Calculated properties

Crystal, Space group, System, Functional, Remark, Defect formation energy [eV]
Ni2Pd2TiZrHfAs4, "Pm, no. 6", "neutral V_{As} center (7-fold site), supercell size: 44 atoms, reference: pure elements", PET-MAD-S 1.6 (machine-learned potential), -, 2.84
Ga6NP2As3, "C2, no. 5", "neutral H_{i} center, supercell size: 36 atoms, reference: pure elements", HSE06 hybrid DFT, doubtful: it includes the strain energy of another functional's geometry, 1.00
BiMgO3, "R-3, no. 148", "neutral Li_{i} center, supercell size: 70 atoms, reference: pure elements", vdW-DF-cx, doubtful: it includes the strain energy of another functional's geometry, -2.06
GaFeMn2, "P4/mmm, no. 123", "neutral Mn_{Fe} center, supercell size: 32 atoms, reference: pure elements", SevenNet-l3i5 (machine-learned potential), -, 0.04
GeSi2, P63/mmc, "neutral Ge interstitial, 36-atom cell, Si-rich", DFT (PBEsol), -, 2.48
PbIr2Y5, "Fmmm, no. 69", "neutral V_{Y} center (site 2 of 3), supercell size: 32 atoms, reference: pure elements", DFT (PBEsol), -, 2.49
Al9Ni2, "P21/c, no. 14", "neutral Al_{Ni} center, in the aluminum-rich limit, using a cell of 44 atoms", HSE06 hybrid DFT, doubtful: it includes the strain energy of another functional's geometry, 1.37
Al4InP2As3, "I-4m2, no. 119", "neutral Al_{As} center (next to 2 Al and 2 In), supercell size: 30 atoms, reference: pure elements", SevenNet-l3i5 (machine-learned potential), -, 2.15
AlGa2N3, "C2221, no. 20", "neutral V_{Ga} center (site 1 of 2), supercell size: 48 atoms, reference: pure elements", OFR2, doubtful: it includes the strain energy of another functional's geometry, 7.19
PtYCa2Sr, "P4/mmm, no. 123", "neutral V_{Sr} center, supercell size: 30 atoms, reference: pure elements", DFT (PBEsol), -, 1.06
NiMnCa3O6, "R-3c, no. 167", "neutral V_{Mn} center, supercell size: 44 atoms, reference: pure elements", HSE06 hybrid DFT, not the ground state; doubtful: it includes the strain energy of another functional's geometry, 11.25
In9AgNi5, "P31m, no. 157", "neutral V_{In} center (next to 1 Ag, 6 In and 5 Ni), supercell size: 30 atoms, reference: pure elements", HSE06 hybrid DFT, doubtful: it includes the strain energy of another functional's geometry, 1.70
Ca2AsI, "R-3m, no. 166", "neutral V_{Ca} center, supercell size: 28 atoms, reference: pure elements", DFT-LDA, doubtful: it includes the strain energy of another functional's geometry, 4.85
W3Ge, Pm-3n, "neutral W-on-Ge antisite, 32-atom cell, W-rich", PET-OMat-S (machine-learned potential), -, 0.37
AgRh3Ba8, "R-3m, no. 166", "neutral Ba_{i} center, supercell size: 24 atoms, reference: pure elements", HSE06 hybrid DFT, doubtful: it includes the strain energy of another functional's geometry, 1.22
Pb2AsI, "R3m, no. 160", "neutral As_{i} center, supercell size: 28 atoms, reference: pure elements", r2SCAN meta-GGA, -, 1.40